Computed values

## ZnIn2Se2Te2 [I-4, no. 82], substitutionally disordered alloy
r²SCAN+rVV10 results
ΔE_mix: 13.3 meV per atom
symmetric Margules parameter W: 0.093 eV per shared site
ρ_calc: 5.58 g/cm³
volume in excess of the Vegard's law prediction: 0.5 %

## ZnIn2SnAs4 [I-42m], (110) surface, ending in ZnSnAs2 over As, from the bulk band edges
HSE06 hybrid DFT results
electron affinity χ: 4.70 eV

## Hg3BeS4 [I-42m], (102) surface, ending in S over Hg3BeS2
r2SCAN meta-GGA results
γ_surf: 0.30 J/m²

## BaSe3 [P-421m, no. 113], Cl dopant on a Se site, 4e position (0.19, 0.69, 0.48), grown under conditions most conducive to this defect
r²SCAN+rVV10 with HSE06 band edges results
formation energy at the VBM for charge state +1: 0.39 eV
formation energy at the VBM for charge state 0: 1.06 eV
formation energy at the VBM for charge state -1: 2.12 eV

## SnZrS3 [Pnma, no. 62], Zr self-interstitial, at the chemical potential limit most favorable to the defect
r²SCAN+rVV10 with HSE06 band edges results
remark: further charges may be stable
energy of defect formation with the Fermi level at the gap centre: 1.18 eV

## Ni3Tl2S2 [R-3m], (0001) surface, ending in half a plane of Tl over S
r2SCAN meta-GGA results
work function Φ: 4.43 eV

## In6S7 [P21/m, no. 11], (101) facet, terminated by a half-occupied layer of In over S, from the bulk band edges
r2SCAN meta-GGA results
IP: 5.04 eV

## ScGe [Cmcm], (010) surface, ending in Sc over Ge
r2SCAN meta-GGA results
work function Φ: 2.78 eV

## TlBF4 [Pnma, no. 62], (101) facet, terminated by Tl over 2 F
r2SCAN meta-GGA results
γ_surf: 0.15 J/m²

## M-Nb2O5, O vacancy defect, 16l Wyckoff site, x = 0.07, y = 0.21, z = 0
HSE06 hybrid DFT results
remark: further charges may be stable; By its imaginary polar vibration the perfect crystal would distort at 0 K, and these numbers are for the undistorted form
trap level Et − Ev (2+/+): 2.85 eV
trap depth Ec − Et (2+/+): 0.00 eV
trap level Et − Ev (+/0): 2.85 eV
trap depth Ec − Et (+/0): 0.00 eV

## InP, complex of a N dopant on a P site and an O dopant on a P site
r2SCAN meta-GGA results
association energy for (N_P-O_P)^{+} from N_P^{0} + O_P^{+} (positive if bound): 0.02 eV
association energy for (N_P-O_P)^{0} from N_P^{0} + O_P^{0} (positive if bound): 0.05 eV

## Ag2CdSnTe2Se2 [Fmm2], (010) surface, ending in CdSnSe2 over Ag2Te2
r²SCAN+rVV10 results
work function Φ: 5.30 eV

## CrBaF4 [I4/mcm, no. 140], (001) facet, terminated by a half-occupied layer of Cr over 2 F
r²SCAN+U results
local magnetic moment of the topmost Cr atoms: 2.96 μB

## MgTeO4 [P2/c, no. 13], Li dopant on a Mg site, equilibrated with the crystal's decomposition phases
r²SCAN with HSE06 band edges results
remark: further charges may be stable
energy of defect formation with the Fermi level at the gap centre: 1.59 eV

## Hg2MgS3 [Cmc21, no. 36], Hg vacancy defect
r²SCAN+rVV10 with HSE06 band edges results
remark: further charges may be stable
trap level Et − Ev (0/2-): 0.81 eV
trap depth Ec − Et (0/2-): 0.94 eV

## IrSiTe [P21/c, no. 14], (100) facet, terminated by Te over Ir, from the bulk band edges
HSE06 hybrid DFT results
IP: 5.48 eV